Simulation summary

Crystal & Symmetry & Functional & Formation energy referenced to the C2/m phases of CaBi$_2$O$_4$ and CaBi$_2$S$_4$ [meV atom⁻¹] \\
\hline
CaBi$_2$S$_3$O & No. 8 & SevenNet-0 (machine-learned potential) & 66.97 \\